Relaxed structures from a DFT study of the reaction Ge-O-H* + AlMe3 → Ge-O-AlMe2* + CH4 (next cycle's ligand exchange; following O-H* + GeCl4 → O-GeCl3* + HCl and then O-GeCl3* + H2O → O-GeCl2(OH)* + HCl and then O-GeCl2(OH)* + H2O → O-GeCl(OH)2* + HCl and then O-GeCl(OH)2* + H2O → O-Ge(OH)3* + HCl; the grafted Ge is bonded to one O of the surface) on α-cristobalite SiO2(101) with 4.9 single silanols per nm²

They can include metastable forms, forms that only their symmetry keeps from distorting, and reference structures, such as a clean host or a free molecule. Many lattices were held, and may come from another functional. Learned potentials proposed many of the starting structures, and made any amorphous part.

A slab (1 Ge, 18 H, 67 O and 32 Si atoms), relaxed in r2SCAN+rVV10 with the first 40 atoms held:
118
Lattice="12.8567 0 0 -2.0524 12.6918 0 0 0 25" pbc="T T F"
H 7.08 2.814 6
H 3.353 5.987 6
H -0.375 9.16 6
H 8.755 12.333 6
H 1.73 0.184 6.474
H 10.859 3.357 6.474
H 7.132 6.53 6.474
H 3.405 9.703 6.474
O 5.86 1.102 7.332
O 2.133 4.275 7.332
O 11.262 7.448 7.332
O 7.535 10.621 7.332
Si 6.589 2.542 7.355
Si 2.862 5.715 7.355
Si -0.866 8.888 7.355
Si 8.264 12.061 7.355
Si 2.254 0.294 7.843
O 9.266 0.518 7.774
Si 11.383 3.467 7.843
O 5.539 3.691 7.774
Si 7.656 6.64 7.843
O 1.812 6.864 7.774
Si 3.929 9.813 7.843
O 10.942 10.037 7.774
O 0 2.816 7.898
O 9.129 5.989 7.898
O 5.402 9.162 7.898
O 1.675 12.335 7.898
Si 5.232 0.017 8.345
O 2.383 1.84 8.29
Si 1.505 3.19 8.345
O 11.512 5.013 8.29
Si 10.634 6.363 8.345
O 7.785 8.186 8.29
Si 6.907 9.536 8.345
O 4.058 11.358 8.29
O 7.806 2.577 8.414
O 4.078 5.75 8.414
O 0.351 8.923 8.414
O 9.48 12.096 8.414
Si 9.112 1.722 8.847
Si 10.772 11.237 8.846
O 10.41 2.68 8.863
Si 5.379 4.892 8.856
O 6.68 5.85 8.865
Si 1.647 8.066 8.851
O 2.955 9.018 8.871
O -0.771 12.182 8.87
O 1.561 3.834 9.821
O 10.695 7.021 9.813
O 6.902 10.16 9.839
O 5.252 0.607 9.851
O 8.964 1.148 10.347
O 1.422 7.493 10.346
O 10.486 10.659 10.325
O 5.202 4.317 10.356
O 0.234 2.059 11.21
O 9.244 5.318 11.167
Si 10.034 6.728 11.247
Si 4.663 0.357 11.333
Si 0.939 3.516 11.27
O 5.532 8.497 11.335
Si 6.321 9.914 11.325
O 1.858 11.612 11.367
O -0.138 4.666 11.63
O 9.008 7.913 11.609
O 3.63 1.544 11.692
O 5.322 11.11 11.748
O -0.302 10.117 11.815
Si 11.084 10.785 11.819
Si 9.506 1.382 11.857
Si 5.717 4.497 11.885
Si 1.938 7.619 11.871
O 3.423 7.008 12.006
O 10.97 0.747 12.085
O 7.202 3.896 12.083
O 9.626 2.949 12.229
Si 8.742 4.295 12.326
O 5.816 6.06 12.294
Si 1.165 10.523 12.341
O -1.597 12.328 12.265
O 5.852 0.405 12.427
Si 12.529 1.048 12.355
O 2.104 3.566 12.389
O 11.199 6.706 12.369
Si 4.938 7.411 12.382
O 2.047 9.163 12.359
O 7.528 9.927 12.399
Si -0.363 5.815 12.749
O 8.459 0.643 12.823
Si 3.414 2.707 12.807
O 4.702 3.688 12.846
O 0.928 6.791 12.828
Si 8.815 9.025 12.771
O 10.116 9.99 12.843
Si 5.166 12.312 12.829
O -0.094 1.739 13.812
O 8.948 5.017 13.777
O 1.022 11.111 13.84
O 4.931 8.032 13.889
H 9.841 4.95 14.147
H 0.815 1.716 14.152
O -0.736 5.128 14.177
O 8.498 8.299 14.188
O 3.05 2.082 14.254
H -0.374 4.25 14.35
H 8.721 7.361 14.257
H 5.785 8.18 14.316
O 5.069 11.817 14.364
H 4.59 11.002 14.622
H 3.668 1.471 14.703
H 3.211 9.247 14.861
H 5.592 0.089 15.22
O 3.312 10.09 15.328
Ge 1.928 11.187 15.335
O 4.659 0.105 15.508
H -0.074 10.737 16.312
O 0.822 10.878 16.64

A slab (1 Ge, 18 H, 67 O and 32 Si atoms), relaxed in r2SCAN+rVV10 with the first 40 atoms held:
118
Lattice="12.8567 0 0 -2.0524 12.6918 0 0 0 25" pbc="T T F"
H 7.08 2.814 6
H 3.353 5.987 6
H -0.375 9.16 6
H 8.755 12.333 6
H 1.73 0.184 6.474
H 10.859 3.357 6.474
H 7.132 6.53 6.474
H 3.405 9.703 6.474
O 5.86 1.102 7.332
O 2.133 4.275 7.332
O 11.262 7.448 7.332
O 7.535 10.621 7.332
Si 6.589 2.542 7.355
Si 2.862 5.715 7.355
Si -0.866 8.888 7.355
Si 8.264 12.061 7.355
Si 2.254 0.294 7.843
O 9.266 0.518 7.774
Si 11.383 3.467 7.843
O 5.539 3.691 7.774
Si 7.656 6.64 7.843
O 1.812 6.864 7.774
Si 3.929 9.813 7.843
O 10.942 10.037 7.774
O 0 2.816 7.898
O 9.129 5.989 7.898
O 5.402 9.162 7.898
O 1.675 12.335 7.898
Si 5.232 0.017 8.345
O 2.383 1.84 8.29
Si 1.505 3.19 8.345
O 11.512 5.013 8.29
Si 10.634 6.363 8.345
O 7.785 8.186 8.29
Si 6.907 9.536 8.345
O 4.058 11.358 8.29
O 7.806 2.577 8.414
O 4.078 5.75 8.414
O 0.351 8.923 8.414
O 9.48 12.096 8.414
Si 9.112 1.722 8.847
Si 10.773 11.237 8.848
O 10.41 2.68 8.863
Si 5.379 4.892 8.855
O 6.679 5.85 8.865
Si 1.647 8.066 8.851
O 2.955 9.017 8.87
O -0.771 12.182 8.87
O 1.562 3.833 9.822
O 10.692 7.02 9.813
O 6.901 10.162 9.839
O 5.253 0.607 9.851
O 8.96 1.145 10.344
O 1.42 7.494 10.346
O 10.491 10.66 10.327
O 5.205 4.315 10.356
O 0.232 2.057 11.206
O 9.246 5.315 11.169
Si 10.034 6.726 11.249
Si 4.662 0.352 11.332
Si 0.939 3.512 11.27
O 5.535 8.492 11.328
Si 6.321 9.91 11.324
O 1.863 11.604 11.365
O -0.138 4.662 11.63
O 9.006 7.909 11.614
O 3.628 1.537 11.694
O -0.299 10.117 11.82
Si 11.087 10.784 11.823
O 5.318 11.103 11.752
Si 9.506 1.376 11.852
Si 5.719 4.494 11.884
Si 1.938 7.614 11.871
O 3.424 7.004 12
O 10.969 0.739 12.073
O 7.204 3.892 12.085
O 9.628 2.943 12.224
Si 8.746 4.289 12.326
O 5.817 6.056 12.295
Si 1.17 10.518 12.343
O -1.595 12.329 12.267
O 5.852 0.401 12.428
Si 12.527 1.045 12.351
O 2.104 3.56 12.389
O 11.201 6.703 12.37
Si 4.939 7.407 12.376
O 2.05 9.157 12.364
O 7.526 9.925 12.398
Si -0.362 5.811 12.749
O 8.459 0.638 12.821
Si 3.414 2.703 12.807
O 4.703 3.684 12.843
O 0.931 6.784 12.828
Si 8.814 9.025 12.773
O 10.115 9.988 12.839
Si 5.165 12.309 12.828
O -0.109 1.746 13.806
O 8.955 5.003 13.78
O 1.038 11.111 13.84
O 4.93 8.034 13.881
H 9.851 4.942 14.143
H 0.787 1.687 14.172
O -0.734 5.119 14.176
O 8.484 8.305 14.19
O 3.059 2.082 14.258
H -0.375 4.239 14.341
H 8.741 7.378 14.28
H 5.784 8.174 14.31
O 5.068 11.818 14.366
H 4.597 10.997 14.618
H 3.678 1.469 14.699
H 3.215 9.261 14.789
H 5.607 0.093 15.22
O 3.305 10.068 15.317
Ge 1.935 11.189 15.325
O 4.677 0.107 15.52
O 0.763 10.896 16.577
H 1.07 11.206 17.436

A slab (1 Ge, 18 H, 67 O and 32 Si atoms), relaxed in r2SCAN+rVV10 with the first 40 atoms held:
118
Lattice="12.8567 0 0 -2.0524 12.6918 0 0 0 25" pbc="T T F"
H 7.08 2.814 6
H 3.353 5.987 6
H -0.375 9.16 6
H 8.755 12.333 6
H 1.73 0.184 6.474
H 10.859 3.357 6.474
H 7.132 6.53 6.474
H 3.405 9.703 6.474
O 5.86 1.102 7.332
O 2.133 4.275 7.332
O 11.262 7.448 7.332
O 7.535 10.621 7.332
Si 6.589 2.542 7.355
Si 2.862 5.715 7.355
Si -0.866 8.888 7.355
Si 8.264 12.061 7.355
Si 2.254 0.294 7.843
O 9.266 0.518 7.774
Si 11.383 3.467 7.843
O 5.539 3.691 7.774
Si 7.656 6.64 7.843
O 1.812 6.864 7.774
Si 3.929 9.813 7.843
O 10.942 10.037 7.774
O 0 2.816 7.898
O 9.129 5.989 7.898
O 5.402 9.162 7.898
O 1.675 12.335 7.898
Si 5.232 0.017 8.345
O 2.383 1.84 8.29
Si 1.505 3.19 8.345
O 11.512 5.013 8.29
Si 10.634 6.363 8.345
O 7.785 8.186 8.29
Si 6.907 9.536 8.345
O 4.058 11.358 8.29
O 7.806 2.577 8.414
O 4.078 5.75 8.414
O 0.351 8.923 8.414
O 9.48 12.096 8.414
Si 9.111 1.722 8.846
Si 10.773 11.237 8.847
O 10.41 2.68 8.864
Si 5.379 4.892 8.855
O 6.68 5.851 8.866
Si 1.648 8.066 8.851
O 2.956 9.017 8.871
O -0.771 12.183 8.87
O 1.561 3.83 9.824
O 10.69 7.02 9.814
O 6.9 10.164 9.838
O 5.256 0.609 9.851
O 8.957 1.139 10.34
O 1.421 7.497 10.347
O 10.494 10.656 10.326
O 5.204 4.315 10.355
O 0.224 2.06 11.211
O 9.244 5.316 11.173
Si 4.661 0.35 11.329
Si 0.939 3.512 11.273
Si 10.033 6.727 11.251
O 5.54 8.49 11.329
Si 6.32 9.911 11.322
O 1.86 11.602 11.349
O -0.134 4.666 11.634
O 9.007 7.91 11.621
O 3.626 1.533 11.694
Si 9.504 1.372 11.847
O -0.298 10.115 11.827
Si 11.088 10.784 11.823
O 5.314 11.101 11.75
Si 5.719 4.492 11.883
Si 1.94 7.618 11.872
O 3.425 7.007 12
O 10.965 0.731 12.07
O 7.203 3.89 12.084
O 9.629 2.939 12.214
Si 8.746 4.285 12.326
O 5.816 6.054 12.297
Si 1.173 10.523 12.339
O -1.593 12.33 12.26
O 5.845 0.394 12.431
Si 12.521 1.042 12.35
O 2.103 3.555 12.394
O 11.201 6.704 12.371
Si 4.941 7.407 12.376
O 2.053 9.162 12.366
O 7.527 9.933 12.395
O 8.454 0.639 12.817
Si 3.416 2.699 12.807
O 4.704 3.681 12.841
Si -0.36 5.816 12.751
O 0.932 6.79 12.829
Si 8.812 9.032 12.775
O 10.115 9.991 12.841
Si 5.163 12.306 12.827
O -0.117 1.731 13.811
O 8.956 4.987 13.784
O 1.055 11.135 13.829
O 4.931 8.034 13.882
H 9.855 4.93 14.142
H 0.777 1.667 14.178
O -0.733 5.13 14.181
O 8.473 8.321 14.194
O 3.069 2.079 14.261
H 8.751 7.404 14.303
H 5.785 8.181 14.307
H -0.355 4.261 14.362
O 5.074 11.815 14.366
H 4.599 10.997 14.621
H 3.692 1.471 14.703
H 3.227 9.262 14.786
H 5.62 0.085 15.231
O 3.313 10.069 15.315
Ge 1.943 11.191 15.321
O 4.692 0.102 15.537
O 0.755 10.883 16.555
H 1.095 11.062 17.438

A slab (1 Ge, 18 H, 67 O and 32 Si atoms), relaxed in r2SCAN+rVV10 with the first 40 atoms held:
118
Lattice="12.8567 0 0 -2.0524 12.6918 0 0 0 27.5" pbc="T T F"
H 7.08 2.814 6
H 3.353 5.987 6
H -0.375 9.16 6
H 8.755 12.333 6
H 1.73 0.184 6.474
H 10.859 3.357 6.474
H 7.132 6.53 6.474
H 3.405 9.703 6.474
O 5.86 1.102 7.332
O 2.133 4.275 7.332
O 11.262 7.448 7.332
O 7.535 10.621 7.332
Si 6.589 2.542 7.355
Si 2.862 5.715 7.355
Si -0.866 8.888 7.355
Si 8.264 12.061 7.355
Si 2.254 0.294 7.843
O 9.266 0.518 7.774
Si 11.383 3.467 7.843
O 5.539 3.691 7.774
Si 7.656 6.64 7.843
O 1.812 6.864 7.774
Si 3.929 9.813 7.843
O 10.942 10.037 7.774
O 0 2.816 7.898
O 9.129 5.989 7.898
O 5.402 9.162 7.898
O 1.675 12.335 7.898
Si 5.232 0.017 8.345
O 2.383 1.84 8.29
Si 1.505 3.19 8.345
O 11.512 5.013 8.29
Si 10.634 6.363 8.345
O 7.785 8.186 8.29
Si 6.907 9.536 8.345
O 4.058 11.358 8.29
O 7.806 2.577 8.414
O 4.078 5.75 8.414
O 0.351 8.923 8.414
O 9.48 12.096 8.414
Si 5.384 4.897 8.846
Si 10.774 11.237 8.849
Si 9.105 1.718 8.852
O 10.41 2.671 8.867
O 6.682 5.855 8.863
Si 1.651 8.064 8.853
O 2.951 9.024 8.866
O -0.773 12.188 8.87
O 1.54 3.794 9.844
O 10.687 7.024 9.813
O 6.941 10.207 9.812
O 5.211 0.614 9.85
O 8.89 1.148 10.348
O 5.233 4.327 10.347
O 1.478 7.456 10.34
O 10.524 10.647 10.33
O 9.326 5.291 11.21
O 5.479 8.547 11.191
Si 4.632 0.448 11.348
Si 0.923 3.565 11.317
Si 10.048 6.739 11.26
Si 6.292 9.943 11.259
O 0.164 2.138 11.355
O 1.758 11.754 11.479
O -0.109 4.767 11.64
O 8.982 7.898 11.61
O 5.282 11.141 11.646
O 3.669 1.694 11.707
Si 11.077 10.791 11.842
Si 9.461 1.326 11.854
Si 5.775 4.591 11.851
Si 1.988 7.675 11.864
O -0.307 10.141 11.929
O 10.925 0.669 11.975
O 7.231 3.943 12.093
O 3.468 7.065 12.089
O 5.908 6.163 12.194
O 2.104 9.247 12.205
O 9.601 2.883 12.261
Si 5.002 7.493 12.331
O -1.624 12.342 12.272
O 5.864 0.496 12.398
Si 12.447 1.028 12.39
O 2.095 3.642 12.433
Si 8.786 4.273 12.356
O 11.215 6.789 12.378
O 7.465 9.923 12.372
Si 1.181 10.556 12.406
Si 8.764 9.035 12.745
Si 3.465 2.871 12.807
O 4.72 3.88 12.836
Si -0.331 5.92 12.759
O 0.956 6.895 12.838
O 10.059 10.003 12.828
Si 5.101 12.289 12.77
O 8.448 0.555 12.855
O 9.005 4.972 13.813
O 5.204 8.187 13.794
O 12.573 1.623 13.894
O 1.206 10.931 13.963
H 6.106 8.155 14.145
H 9.91 4.934 14.16
O -0.713 5.243 14.192
O 8.39 8.33 14.165
O 4.794 11.621 14.23
O 3.287 2.292 14.313
H 8.746 7.447 14.325
H 4.894 10.663 14.305
H 0.148 1.036 14.537
H -0.22 4.462 14.467
H 4.033 1.781 14.696
H 2.136 1.196 15.012
H 3.332 12.451 15.129
O 1.787 0.351 15.379
Ge 1.088 11.924 15.381
O 4.596 0.233 15.462
O 0.917 10.768 16.675
H 0.658 11.195 17.499

A slab (1 Al, 3 C, 1 Ge, 27 H, 67 O and 32 Si atoms), relaxed in r2SCAN+rVV10 with the first 40 atoms held:
131
Lattice="12.8567 0 0 -2.0524 12.6918 0 0 0 27.5" pbc="T T F"
H 7.08 2.814 6
H 3.353 5.987 6
H -0.375 9.16 6
H 8.755 12.333 6
H 1.73 0.184 6.474
H 10.859 3.357 6.474
H 7.132 6.53 6.474
H 3.405 9.703 6.474
O 5.86 1.102 7.332
O 2.133 4.275 7.332
O 11.262 7.448 7.332
O 7.535 10.621 7.332
Si 6.589 2.542 7.355
Si 2.862 5.715 7.355
Si -0.866 8.888 7.355
Si 8.264 12.061 7.355
Si 2.254 0.294 7.843
O 9.266 0.518 7.774
Si 11.383 3.467 7.843
O 5.539 3.691 7.774
Si 7.656 6.64 7.843
O 1.812 6.864 7.774
Si 3.929 9.813 7.843
O 10.942 10.037 7.774
O 0 2.816 7.898
O 9.129 5.989 7.898
O 5.402 9.162 7.898
O 1.675 12.335 7.898
Si 5.232 0.017 8.345
O 2.383 1.84 8.29
Si 1.505 3.19 8.345
O 11.512 5.013 8.29
Si 10.634 6.363 8.345
O 7.785 8.186 8.29
Si 6.907 9.536 8.345
O 4.058 11.358 8.29
O 7.806 2.577 8.414
O 4.078 5.75 8.414
O 0.351 8.923 8.414
O 9.48 12.096 8.414
Si 5.382 4.897 8.847
Si 1.647 8.062 8.85
Si 10.776 11.238 8.846
Si 9.106 1.719 8.85
O 10.411 2.671 8.867
O 6.682 5.852 8.865
O 2.95 9.021 8.868
O -0.772 12.189 8.869
O 5.23 0.622 9.848
O 1.56 3.801 9.839
O 10.664 7.017 9.82
O 6.945 10.18 9.826
O 8.903 1.135 10.342
O 5.213 4.328 10.347
O 1.437 7.449 10.329
O 10.537 10.658 10.33
O 5.545 8.494 11.245
Si 4.662 0.405 11.341
O 0.179 2.119 11.306
Si 0.937 3.547 11.301
O 9.338 5.287 11.252
Si 10.062 6.735 11.29
Si 6.342 9.9 11.292
O 1.83 11.683 11.422
O -0.103 4.729 11.639
O 3.659 1.609 11.734
O 9.012 7.897 11.678
O 5.317 11.092 11.68
Si 9.484 1.312 11.844
Si 5.777 4.551 11.849
Si 1.986 7.613 11.841
Si -1.744 10.801 11.832
O -0.274 10.137 11.895
O 10.95 0.65 11.966
O 7.235 3.891 12.033
O 3.466 6.981 11.98
O 9.618 2.867 12.25
O 2.119 9.181 12.219
O 5.892 6.109 12.252
Si 4.976 7.441 12.335
O -1.572 12.352 12.266
O 5.883 0.452 12.403
Si 12.474 1.024 12.357
O 2.108 3.591 12.423
Si 8.776 4.244 12.361
O 11.258 6.766 12.375
O 7.513 9.898 12.4
Si 1.222 10.513 12.358
O 8.478 0.533 12.846
Si 3.469 2.816 12.802
O 4.741 3.798 12.83
Si -0.316 5.872 12.772
O 0.99 6.826 12.84
Si 8.836 9.049 12.813
O 10.108 10.046 12.836
Si 5.134 12.263 12.774
O -0.239 1.667 13.846
O 8.886 4.886 13.846
O 5.105 8.161 13.785
O 1.257 10.941 13.91
H 9.771 5.04 14.204
O -0.67 5.16 14.192
O 3.281 2.255 14.323
H -0.322 4.273 14.34
O 8.698 8.443 14.3
O 4.812 11.631 14.252
H 8.075 7.724 14.439
H 4.405 8.007 14.444
H -0.568 8.681 14.4
H 5.132 10.737 14.427
H 0.046 1.056 14.54
H 4.072 1.862 14.736
H 2.687 8.812 14.765
H 2.134 1.16 15.076
H 3.424 12.41 15.147
Ge 1.174 11.938 15.307
O 4.69 0.184 15.507
O 1.846 0.297 15.455
H 2.662 7.183 15.479
H -1.053 7.398 15.493
C -0.718 8.442 15.46
C 2.622 8.256 15.709
H 11.282 9.04 15.793
H 3.48 8.51 16.343
Al 0.883 8.718 16.559
O 1.025 10.71 16.605
H 0.847 11.066 17.484
C 0.743 8.491 18.514
H 0.754 7.431 18.793
H -0.193 8.896 18.922
H 1.569 8.953 19.07

A slab (1 Al, 3 C, 1 Ge, 27 H, 67 O and 32 Si atoms), relaxed in r2SCAN+rVV10 with the first 40 atoms held:
131
Lattice="12.8567 0 0 -2.0524 12.6918 0 0 0 27.5" pbc="T T F"
H 7.08 2.814 6
H 3.353 5.987 6
H -0.375 9.16 6
H 8.755 12.333 6
H 1.73 0.184 6.474
H 10.859 3.357 6.474
H 7.132 6.53 6.474
H 3.405 9.703 6.474
O 5.86 1.102 7.332
O 2.133 4.275 7.332
O 11.262 7.448 7.332
O 7.535 10.621 7.332
Si 6.589 2.542 7.355
Si 2.862 5.715 7.355
Si -0.866 8.888 7.355
Si 8.264 12.061 7.355
Si 2.254 0.294 7.843
O 9.266 0.518 7.774
Si 11.383 3.467 7.843
O 5.539 3.691 7.774
Si 7.656 6.64 7.843
O 1.812 6.864 7.774
Si 3.929 9.813 7.843
O 10.942 10.037 7.774
O 0 2.816 7.898
O 9.129 5.989 7.898
O 5.402 9.162 7.898
O 1.675 12.335 7.898
Si 5.232 0.017 8.345
O 2.383 1.84 8.29
Si 1.505 3.19 8.345
O 11.512 5.013 8.29
Si 10.634 6.363 8.345
O 7.785 8.186 8.29
Si 6.907 9.536 8.345
O 4.058 11.358 8.29
O 7.806 2.577 8.414
O 4.078 5.75 8.414
O 0.351 8.923 8.414
O 9.48 12.096 8.414
Si 5.381 4.896 8.846
Si 1.647 8.063 8.849
Si 10.776 11.238 8.846
Si 9.105 1.719 8.85
O 10.41 2.672 8.866
O 6.681 5.853 8.864
O 2.952 9.019 8.868
O -0.773 12.189 8.869
O 5.225 0.617 9.849
O 1.56 3.804 9.837
O 10.67 7.018 9.819
O 6.946 10.178 9.827
O 8.902 1.135 10.341
O 5.214 4.322 10.343
O 1.438 7.458 10.332
O 10.538 10.647 10.327
O 9.338 5.291 11.246
Si 4.662 0.412 11.348
O 0.187 2.123 11.313
Si 0.949 3.545 11.305
Si 10.061 6.737 11.283
O 5.538 8.51 11.259
Si 6.34 9.913 11.296
O 1.834 11.689 11.446
O -0.095 4.733 11.638
O 3.667 1.624 11.733
O 9.013 7.902 11.667
O 5.327 11.11 11.686
Si 9.494 1.313 11.84
Si 5.777 4.548 11.844
Si 1.987 7.633 11.842
Si -1.729 10.801 11.822
O 10.959 0.653 11.949
O -0.264 10.129 11.894
O 7.238 3.894 12.029
O 3.462 6.985 11.988
O 9.628 2.871 12.238
O 5.898 6.112 12.229
O 2.126 9.191 12.24
O -1.564 12.351 12.246
Si 4.977 7.436 12.329
O 5.893 0.472 12.399
Si 12.48 1.021 12.36
O 2.118 3.606 12.424
Si 8.779 4.242 12.353
O 11.256 6.77 12.375
O 7.517 9.902 12.404
Si 1.223 10.527 12.394
O 8.491 0.542 12.848
Si 3.474 2.819 12.817
O 4.742 3.812 12.833
Si -0.311 5.878 12.76
O 0.982 6.851 12.844
Si 8.843 9.055 12.799
O 10.126 10.038 12.834
Si 5.138 12.283 12.781
O 8.901 4.885 13.839
O 5.114 8.13 13.796
O -0.257 1.633 13.859
O 1.223 10.936 13.938
H 9.792 4.986 14.2
O -0.659 5.196 14.199
O 3.28 2.267 14.329
O 8.724 8.434 14.287
O 4.807 11.66 14.256
H -0.291 4.322 14.372
H 8.092 7.72 14.418
H -1.108 8.566 14.366
H 0.155 1.046 14.515
H 4.428 7.948 14.454
H 5.232 10.828 14.489
H 4.011 1.741 14.725
H 2.602 8.762 14.865
H 2.123 1.137 14.989
H 3.32 12.454 15.151
O 1.771 0.293 15.353
C -0.938 8.309 15.41
Ge 1.084 11.887 15.408
O 4.578 0.22 15.487
H 0.02 7.777 15.474
H 2.582 7.233 15.79
H 11.137 7.642 15.767
C 2.644 8.324 15.868
H -0.977 9.233 15.995
H 3.612 8.577 16.322
O 0.919 10.784 16.708
Al 1.209 9.104 16.953
H 0.41 7.259 18.551
C 0.482 8.351 18.582
H -0.516 8.746 18.796
H 1.11 8.603 19.444

A slab (1 Al, 3 C, 1 Ge, 27 H, 67 O and 32 Si atoms), relaxed in r2SCAN+rVV10 with the first 40 atoms held:
131
Lattice="12.8567 0 0 -2.0524 12.6918 0 0 0 27.5" pbc="T T F"
H 7.08 2.814 6
H 3.353 5.987 6
H -0.375 9.16 6
H 8.755 12.333 6
H 1.73 0.184 6.474
H 10.859 3.357 6.474
H 7.132 6.53 6.474
H 3.405 9.703 6.474
O 5.86 1.102 7.332
O 2.133 4.275 7.332
O 11.262 7.448 7.332
O 7.535 10.621 7.332
Si 6.589 2.542 7.355
Si 2.862 5.715 7.355
Si -0.866 8.888 7.355
Si 8.264 12.061 7.355
Si 2.254 0.294 7.843
O 9.266 0.518 7.774
Si 11.383 3.467 7.843
O 5.539 3.691 7.774
Si 7.656 6.64 7.843
O 1.812 6.864 7.774
Si 3.929 9.813 7.843
O 10.942 10.037 7.774
O 0 2.816 7.898
O 9.129 5.989 7.898
O 5.402 9.162 7.898
O 1.675 12.335 7.898
Si 5.232 0.017 8.345
O 2.383 1.84 8.29
Si 1.505 3.19 8.345
O 11.512 5.013 8.29
Si 10.634 6.363 8.345
O 7.785 8.186 8.29
Si 6.907 9.536 8.345
O 4.058 11.358 8.29
O 7.806 2.577 8.414
O 4.078 5.75 8.414
O 0.351 8.923 8.414
O 9.48 12.096 8.414
Si 9.102 1.718 8.848
Si 5.383 4.897 8.847
O 10.41 2.668 8.868
O 6.682 5.854 8.864
Si 1.65 8.063 8.855
O 2.951 9.023 8.866
Si 10.774 11.237 8.851
O -0.772 12.187 8.869
O 1.538 3.812 9.839
O 10.684 7.018 9.816
O 6.939 10.201 9.815
O 5.234 0.605 9.851
O 8.862 1.139 10.335
O 5.234 4.324 10.349
O 1.473 7.466 10.347
O 10.526 10.663 10.339
O 9.323 5.277 11.209
O 5.492 8.52 11.192
Si 4.641 0.416 11.337
O 0.193 2.092 11.272
Si 0.919 3.538 11.306
Si 10.052 6.722 11.264
Si 6.294 9.923 11.261
O 1.781 11.712 11.45
O 8.989 7.883 11.621
O 3.663 1.656 11.671
O -0.125 4.713 11.677
O 5.275 11.114 11.654
Si 9.448 1.306 11.834
O 10.91 0.634 11.917
Si 5.774 4.569 11.857
Si 1.979 7.656 11.876
O -0.316 10.156 11.946
Si 11.065 10.801 11.858
O 7.233 3.927 12.096
O 3.465 7.06 12.087
O 9.599 2.859 12.245
O 5.893 6.136 12.22
Si 12.42 1.042 12.335
Si 5.001 7.478 12.338
O 2.076 9.222 12.258
O -1.651 12.347 12.315
O 5.854 0.469 12.41
O 2.093 3.592 12.425
Si 8.791 4.254 12.355
O 11.222 6.757 12.377
O 7.465 9.907 12.375
Si 1.178 10.553 12.409
O 8.446 0.535 12.846
Si 3.465 2.824 12.776
O 4.722 3.829 12.83
Si -0.336 5.881 12.785
O 0.963 6.845 12.838
Si 8.765 9.021 12.754
O 10.056 9.993 12.835
Si 5.1 12.268 12.772
O 12.52 1.793 13.762
O 9.019 4.937 13.816
O 5.202 8.18 13.796
O 1.199 11.004 13.949
H 9.926 4.902 14.16
O -0.738 5.262 14.232
H 6.099 8.126 14.161
O 8.385 8.319 14.173
O 4.794 11.605 14.236
O 3.295 2.195 14.272
H 4.968 10.661 14.339
H 8.771 7.454 14.357
H 12.209 1.321 14.554
H 4.077 1.772 14.679
H -0.187 4.593 14.658
H 2.195 1.165 14.945
H 3.406 12.4 15.172
H 9.878 11.857 15.333
Ge 1.18 11.861 15.445
O 4.672 0.17 15.533
O 1.902 0.368 15.471
H 10.931 0.583 15.675
H 1.075 3.128 15.687
C 9.69 12.648 16.072
C 0.595 2.813 16.624
H -0.417 3.241 16.632
O 0.919 10.693 16.694
Al 0.536 0.834 16.774
H 9.233 12.142 16.933
H 1.148 3.299 17.435
H 0.541 11.106 17.485
C 1.209 0.005 18.44
H -1.045 11.62 18.528
H 2.277 0.178 18.64
H 0.691 0.453 19.298
